r2SCAN molecular dynamics run on β-Si3N4 (0001) with surface densities of 6.0 F and 6.0 NH per square nanometre, one impact of a neutral 50 eV Ar atom, normal incidence, aimed 0.1 Å from the highest Si atom, on a line passing 0.93 Å from an F 1.1 Å above the top and 0.10 Å from an Si 0.1 Å below the top, slab at 0 K, depths below the host's highest atom, negative above it (remark: one trajectory, not a mean) finished: E_kin of the slab at 0.8 fs = 0.00 eV, E_kin of the slab at 5 fs = 0.00 eV, E_kin of the slab at 9.2 fs = 0.03 eV, E_kin of the slab at 13.6 fs = 1.53 eV, E_kin of the slab at 18.7 fs = 12.81 eV, E_kin of the slab at 25 fs = 19.57 eV
r2SCAN with a full core hole run on Ga-Zn-O in the amorphous phase (Ga:Zn at. ratio 1:2), O atom (of a hydroxyl; neighbours Ga at 1.88 Å (which has 4 O), Zn at 1.96 Å (4 O); H at 0.993 Å; 0.99 Å from the defect) at interstitial H (charge +1; as a hydroxyl; nearest metals Zn at 2.4 Å, Ga at 2.4 Å, Zn at 2.5 Å, Zn at 2.7 Å and Ga at 2.9 Å) (remark: such values missed their lab check; a learned potential made the glass) finished: chemical shift of the O K absorption edge onset vs. the same atom with the defect absent = 1.87 eV, O K-edge absorption centroid shift relative to the same atom without the defect = 1.12 eV
DFT-PBEsol run on α-cristobalite SiO2(101) surface with 4.9 single silanol groups per nm², band of the O-H stretch of hydrogen-bonded OH bonded to Si (one mode per cell) at the reacting site before the step Al-O-H* + Hf(NMe2)4 → Al-O-Hf(NMe2)3* + HNMe2 (earlier: AlMe3 monomer binds at O-H and loses Me as CH4, then H2O replaces the grafted group's Me with OH, releasing CH4 (twice)), A_cell = 1.6 nm² finished: d_avg of the bonds involved in the stretching mode = 1.014 Å
PBEsol on r2SCAN+rVV10 geometries run on short-circuited Ir(001)/PbZr0.5Ti0.5O3(001)/Ir(001) capacitor with a tetragonal P4mm film, 16 cation planes thick, ending in (Zr,Ti)O2 below and PbO above, ordered alloy, fcc Ir strained to fit the film, abrupt single-domain model, polarized toward the top interface (remark: the same calculation in HSE06 missed its lab check) finished: Schottky barrier for electrons ΦBn (P away from the contact) = 0.97 eV, electron Schottky barrier height with polarization pointing toward the interface = 1.18 eV, p-type Schottky barrier with polarisation pointing away from the interface = 1.42 eV, p-type Schottky barrier with polarisation pointing towards the interface = 1.21 eV
DFT-r2SCAN run on B-Nb2O5, point defect Pt_i finished: shortest Pt–O bond length, q = +6 = 1.90 Å, shortest Pt–O bond length, q = +5 = 1.92 Å, shortest Pt–O bond length, q = +4 = 1.98 Å, shortest Pt–O bond length, q = +2 = 1.99 Å
r2SCAN on HSE06 geometries run on 2H-AlN, point defect Sb_N, charge -1, spin 1/2, about Cs symmetry, nucleus: Al with 4 N at 1.86 to 1.90 Å, 4.92 Å from the atom with the most spin, mean of 2 alike finished: Voronoi spin population of the atom = 0.011 electrons
LAK ΔSCF on r2SCAN geometries run on a-In–Ga–Zn–O with cation ratio In:Ga:Zn = 1:3:2, Ga atom (with a share of the trapped electrons; neighbours O at 1.82, 1.86 and 2.05 Å; nearest metal In at 2.57 Å; 2.34 Å from the defect) at interstitial H (charge -1; as a hydroxyl; nearest metals Ga at 2.3 Å, Zn at 2.4 Å, Zn at 2.7 Å, In at 2.8 Å and Ga at 2.8 Å) (remark: not checked against measurements; a learned potential made the glass; metals trap two of the electrons, and in HSE06 such forms are almost never as stable as charge +1; includes a lasting rearrangement of the glass; without the cell's charged background, about 0.2 eV higher per unit of positive charge) finished: Ga 2p XPS binding energy shift vs. the mean over Ga atoms in the defect-free film = -0.24 eV
DFT-PBEsol run on cubic Co (space group Fm-3m), Cl adatom on the (111) surface, (1×1) (332) vicinal, B step (close-packed, triangular microfacet), w = 11.3 Å, step-site Cl with 1 + 1 Co neighbours (edge + terrace), Cl spacing along the step 7.3 Å finished: height relative to the unrelaxed step edge = 0.36 Å, lateral distance from the unrelaxed step edge (positive towards the lower terrace) = 2.20 Å, minimum Cl-Co distance = 2.22 Å
PBEsol on HSE06 geometries run on sapphire (Al2O3), Hf_Al–N_O center, charge +1, spin 1/2, about C1 symmetry, nucleus: O with 4 Al at 1.87 to 2.01 Å, 2.73 Å from the atom with the most spin finished: ¹⁷O A_iso = -3.08 MHz, ¹⁷O anisotropic HFCC A_aniso (A∥ = A_iso + 2A_aniso) = -4.78 MHz, ¹⁷O quadrupole coupling constant = 2.02 MHz, Voronoi spin population of the atom = 0.028 electrons
DD-r2SCAN run on m-HfO2, N_O–Sc_Hf center, minimum-energy configuration at every charge state (remark: the pair may not be bound; not checked against measurements) finished: lowest diagonal component of the elastic dipole tensor in its principal axes, for charge state -2 and a Fermi level at the valence band edge (positive if it swells the crystal) = 1.3 eV, intermediate principal value of the force dipole tensor (elastic dipole, positive for dilation of the crystal) in the -2 charge state, EF at the valence band top = 3.9 eV, largest principal value of the elastic dipole tensor in charge state -2 with the Fermi level at the VBM (positive for lattice expansion) = 12.2 eV
LAK on r2SCAN geometries run on Ga-Zn-O in the amorphous phase (Ga:Zn at. ratio 1:1), 36 Zn atoms, quenched structure 4, no defects (remark: such values missed their lab check; a learned potential made the glass) finished: mean absolute ⁶⁷Zn quadrupolar coupling constant C_Q over all sites = 21.7 MHz, magnitude of the ⁶⁷Zn quadrupole coupling constant C_Q averaged over the 27 atoms with 4 O nearest neighbors = 22.2 MHz, magnitude of the ⁶⁷Zn quadrupole coupling constant C_Q averaged over the 8 atoms with 5 O nearest neighbors = 20.7 MHz
HSE06 on r2SCAN geometries run on an extra Pt atom in amorphous Si2N2O, mean over cells' lowest sites (remark: not checked against measurements; a learned potential made the glass; the guest binds to a flaw of the glass in some cells; charge or spin leaves the guest in some cells; inside a band) finished: ε(2+/3+) − Ev = -1.11 eV
r2SCAN+rVV10 run on single aluminum adatom at an A-type step, with its square microfacet, on Rh(111) (remark: the slab's magnetism may be an artefact) finished: E_step − E_terrace (adatom at the lower step edge) = -1.186 eV
transition-state theory on ωB97M-V//r2SCAN+rVV10 run on clean InP(110) surface, etch step CH2F2(g) → CH2F (on 1 P) + F (on 1 In) (CH2F2 breaking its C-F bond), A = 1.47 nm² per surface cell (remark: not checked against measurements) finished: log10(rate/s⁻¹) per free site, from the gas at 1 Torr and 25 °C = -10.7, log10(rate/s⁻¹) per free site, from the gas at 1 Torr and 250 °C = -5.4, log10(rate/s⁻¹) per free site, from the gas at 1 Torr and 600 °C = -2.3, log10 k_ads→TS (s⁻¹) at 25 °C, adsorbed state as reactant = -6.8, log10 k_ads→TS (s⁻¹) at 250 °C, adsorbed state as reactant = 1.1, log10 k_ads→TS (s⁻¹) at 600 °C, adsorbed state as reactant = 5.4
PBEsol ΔSCF on r2SCAN+rVV10 geometries run on hydroxylated anatase TiO2(001) surface (4.7 terminal OH/nm²), Ti atom (in F3Ti; bonded to 3 F, and to 2 O of the surface) of the adsorbed product of the step O-H* + TiF4 → O-TiF3* + HF, θ = 0.78 nm⁻² (remark: not checked against measurements; the real surface's full reconstruction is left out; the product may have lower forms; less sure, as electrons probably drifted into a level that the hole pulls down; less sure for a transition metal in a compound) finished: Ti 2p3/2 BE shift from Ti with 4 bonded F neighbors in TiF4 vapor = -3.27 eV
DFT-HSE06 run on luzonite-type Ga3AlAs4, point defect Y_Ga, ordered alloy finished: only stable charge state q = 0.00 e
rev-vdW-DF2 run on bare Al(111), ordered monolayer of the carboxylic acid C13H26O2 (R-COOH → RCOO* + ½ H2, R = dodecyl), 4.84 molecules per nm², 1 per cell finished: number of gauche dihedrals in the tail chains = 0 per cell, mean count of surface attachment bonds = 2 per molecule, average O(molecule)–Al(surface) bond distance = 1.92 Å
DFT-r2SCAN run on Si substituting for Al at the coincidence interface of RuAl(110) with Ti(0001), substituting on the most open Al site, one solute atom per 1.26 nm², matched at 10:18 surface cells, rotated by 5.3°, Ti strained by -2.2% and -4.2% (remark: not checked against measurements; an idealized interface, with no sites tried inside the Ti; a lower structure may exist; a lower, rearranged form isn't counted) finished: energy change on moving the solute from a substitutional site in bulk RuAl to the segregation site = 0.06 eV
harmonic transition-state theory on RPBE//rev-vdW-DF2 run on reaction Co(cyclo[CCHCHCHCH])(Cp)* → Co(Cp)* + cyclo[CCHCHCHCH]* on Al/Co-terminated CoAl(110) (remark: may include the slab's own magnetism; an adsorbate's ring lies on the surface, and has nearly left its metal; the program warned about an electronic state) finished: lg(k_fwd/s⁻¹) at 200 °C = 3.2, lg(k_fwd/s⁻¹) at 300 °C = 5.0, lg(k_fwd/s⁻¹) at 400 °C = 6.2
ωB97M-V//ωB97X-D3(BJ) run on reactant complex of the gas-phase reaction MoO2(acac)2 + C6H5OH → MoO2(OC6H5)(acac) + Hacac, singlet; second reactant: a molecular model of a phenolic hydroxyl; surface modeled: an oxidised carbon mask, or a resist; Hacac: acetylacetone (enol), acac: acetylacetonate (remark: not checked against measurements) finished: H − H(separated reactants) at 298 K = -52.6 kJ mol⁻¹
DFT-HSE06 run on arsenic vacancy near the interface of (110)-oriented In0.5Ga0.5As with Al2O3, 0.6 Å into the In0.5Ga0.5As from interface 1, the upper (110) face of In0.5Ga0.5As against Al2O3, at a site bonded to 1 Al + 2 Ga + 1 In (remark: one site in one model; one charge is only metastable; this method missed its lab check) finished: Et − Ev (+3/+1), a-Al2O3 = 3.85 eV, energy from the +3/+1 transition level up to the amorphous Al2O3 CBM = 1.59 eV, +2/+1 trap level above the In0.5Ga0.5As valence band edge = -0.44 eV, EC − Et (+2/+1, In0.5Ga0.5As) = 0.96 eV, Et − Ev (+2/+1), a-Al2O3 = 3.66 eV, energy from the +2/+1 transition level up to the amorphous Al2O3 CBM = 1.78 eV
PBEsol on HSE06 geometries run on HfZrO4 (space group Pc), Mg on Hf's site next to Si on Hf's site, polar orthorhombic phase, Hf and Zr in alternate (001) planes, charge -1, spin 1/2, about C1 symmetry, nucleus: Mg with 6 O at 2.02 to 2.42 Å, part of the defect, 5.24 Å from the atom with the most spin (remark: this charge is never the stable one) finished: magnesium-25 quadrupole coupling constant eQV_zz/h = 4.72 MHz, Voronoi spin population of the atom = 0.000 electrons
transition-state theory on HSE06-D3(BJ)//r2SCAN+rVV10 run on Si0.5Ge0.5(100)-(2×1), with one Cl on each dimer atom, etch step (*Si)2SiCl2 → the surface without it + SiCl2(g) (SiCl2 leaving; once the site has reacted with 1 HCl), at the Si that starts bonded to Cl at 2.06, Cl at 2.07, Si at 2.36 and Si at 2.38 Å, whose 2.36 Å bond breaks, whose 2.38 Å bond breaks, 1.22 nm² cell (remark: r2SCAN+rVV10 missed its lab check on barriers; a lower path may exist; includes the strain of a crowded layer; one random arrangement of the alloy; other bonds change too; the products lie above the transition state) finished: base-10 logarithm of the rate constant k (s⁻¹) for crossing the activation barrier at 25 °C = -26.8, base-10 logarithm of the rate constant k (s⁻¹) for crossing the activation barrier at 250 °C = -9.4, base-10 logarithm of the rate constant k (s⁻¹) for crossing the activation barrier at 600 °C = -0.1
a mean-field microkinetic model on RPBE//rev-vdW-DF2 (worse than guessing on published processes) run on TiSi growth by thermal ALD from sequential pulses of TiBr4 and SiH2I2 on Si-terminated TiSi(210) (indexed with b < c < a), doses: 10 Pa for 2 s then 100 Pa for 10 s, with 5 s purges (remark: this model missed its lab check; some by-products' volatility is assumed; no growth of TiSi; that may be false, as this functional puts deposition too far uphill; the amount may depend on the film's assumed reach) finished: net per-cycle Si growth at 400 °C = 0.00 atoms/nm², net per-cycle Ti growth at 400 °C = 0.00 atoms/nm²
optB88-vdW//rev-vdW-DF2 run on SiH3N(CH3)2 adsorbed on Si-terminated C54-TiSi2(111) precovered with 8.8 CH3 per nm², 1.36 nm² cell (remark: the same calculation in rev-vdW-DF2 missed its lab check on clean surfaces; the surface itself rearranges; an adsorbed state may be short-lived; it may split as it lands; may include a further rebuilding of the surface; it binds differently on the clean surface) finished: change in E_ads with respect to the pristine surface (positive = less strongly bound) = 0.47 eV
RPBE on rescaled r2SCAN geometries run on cubic Cu (space group Fm-3m), pair of substitutional Rh and F atoms on the Cu sublattice, 108 atoms in the defect-free supercell (remark: the same calculation in r2SCAN missed its lab check on indium's pairs in Cu and Ag) finished: binding energy (most stable structure identified, positive for attraction and negative for repulsion) = 0.007 eV
DD-PBE0 on HSE06 geometries run on monoclinic ZrO2, point defect Te_O, charge -1, spin 1/2, on the O site with 3 Zr at a mean 2.09 Å, about C1 symmetry, nucleus: O with 4 Zr at 2.14 to 2.28 Å, 2.25 Å from the atom with the most spin finished: ¹⁷O A_iso = 2.01 MHz, ¹⁷O anisotropic HFCC A_aniso (A∥ = A_iso + 2A_aniso) = -2.27 MHz, ¹⁷O quadrupole coupling constant = -0.86 MHz, Voronoi spin population of the atom = 0.027 electrons
PBEsol + Landauer transport run on Ti_Co at the Σ9 (221)[1-10] STGB in fluorite-type CoSi2, 2.36 solute atoms/nm² (remark: the same calculation in r2SCAN missed its lab check on pure metals' clean boundaries; the solute changed the boundary's structure; may not be converged) finished: ΔγGB (specific resistance change from the clean GB) = 0.4 fΩ m², RA = 2.29 fΩ m², average probability of electron reflection = 65.3 %, area-normalised Landauer conductance, G/A = 0.2847 ×10¹⁵ S/m²
HSE06 on r2SCAN+rVV10 geometries run on vacancy-compensated Ti-doped rocksalt Zn0.67Mg0.33O (Ti on 4.17% and vacancies on 4.17% of all cation sites), zero pressure, one Zn28Mg16Ti2O48 SQS (remark: this method missed its lab check) finished: calculated bandgap energy (counting any defect levels) = 3.74 eV
DFT-r2SCAN run on polar orthorhombic (Pca21) ZrO2 with Ge on 3.12% of the cation sites and Sn on 3.12% of the cation sites, stress-free, one quasi-random Zr30GeSnO64 cell, single domain, axis 1 the long one and 3 along the polarization as counted from fluorite (remark: not checked against measurements) finished: elastic modulus C11 = 287 GPa, elastic modulus C22 = 368 GPa, elastic modulus C33 = 373 GPa, elastic modulus C23 = 122 GPa, elastic modulus C13 = 79 GPa, elastic modulus C12 = 106 GPa
PBEsol on r2SCAN geometries run on orthorhombic Ni2Si (space group Pnma), point defect La_Ni, most favorable crystallographically distinct site (remark: not checked against measurements) finished: La impurity formation energy, referenced to bulk La and bulk Ni = 4.40 eV
RPBE//rev-vdW-DF2 run on adsorbed CH3CH(CH3)OH on Mo(110) with preadsorbed N(CH3)2 at 4.5 per nm², lateral cell area: 1.12 nm² (remark: the same calculation in rev-vdW-DF2 missed its lab check on clean surfaces) finished: ΔE_ads (negative for stable adsorption) = 0.17 eV